Computed values

Cl-Ge(100) surface (2×1, 1 Cl on each dimer atom), etch step (*Ge)GeCl3 + HF(g) → *GeH + GeCl3F(g) (HF breaking the last Ge-Ge back bond; once the site has reacted with 2 Cl2), 1.28 nm² cell / r²SCAN+rVV10 (remark: includes the strain of a crowded layer; may include the relief of strain in an etched pit) / newly formed Ge–H bond distance in the product state: 1.52 angstrom